HSE06 run on Ga-on-As substitution close to the interface of a pseudomorphic In₀.₅Ga₀.₅As layer on InP(001), In₀.₅Ga₀.₅As side of interface 1, d = 1.0 Å, NN = 1 Ga + 3 In (remark: one site in one model; one charge is only metastable; this method missed its lab check) finished: Franck–Condon (vertical) charge transition level, -1 → -2, above the In₀.₅Ga₀.₅As valence band edge = 1.09 eV, lattice relaxation energy following the vertical -1 → -2 transition = 0.23 eV, Franck–Condon (vertical) charge transition level, -2 → -1, above the In₀.₅Ga₀.₅As valence band edge = 0.65 eV, lattice relaxation energy following the vertical -2 → -1 transition = 0.21 eV, total mass-weighted displacement, -1/-2 = 3.4 amu^½ Å
HSE06 run on near-interface V_Ga at the Al₂O₃/In₀.₅Ga₀.₅As(001) interface, As-terminated, 5.4 Å into the In₀.₅Ga₀.₅As from interface 1, the upper As-terminated (001) face of In₀.₅Ga₀.₅As against Al₂O₃, site bonded to 4 As (remark: one site in one model; a metastable level; this method missed its lab check) finished: Franck–Condon (vertical) charge transition level, -2 → -3, above the In₀.₅Ga₀.₅As valence band edge = 0.82 eV, lattice relaxation energy following the vertical -2 → -3 transition = 0.30 eV, Franck–Condon (vertical) charge transition level, -3 → -2, above the In₀.₅Ga₀.₅As valence band edge = 0.37 eV, lattice relaxation energy following the vertical -3 → -2 transition = 0.15 eV, total mass-weighted displacement, -2/-3 = 4.6 amu^½ Å
HSE06 run on V_As near the In₀.₅Al₀.₅As/In₀.₅Ga₀.₅As(001) interface, with the In₀.₅Al₀.₅As pseudomorphic, In₀.₅Ga₀.₅As side of interface 1, d = 3.7 Å, NN = 2 Ga + 2 In (remark: one site in one model; a metastable level; this method missed its lab check) finished: Franck–Condon (vertical) charge transition level, +3 → +2, above the In₀.₅Ga₀.₅As valence band edge = 0.51 eV, lattice relaxation energy following the vertical +3 → +2 transition = 0.51 eV, total mass-weighted displacement, +3/+2 = 10.1 amu^½ Å